## Sc5Co2Te (Fmmm), Bi substituting for Sc (4-fold site), 1 in 20
HSE06 results
substitutional energy: -0.61 eV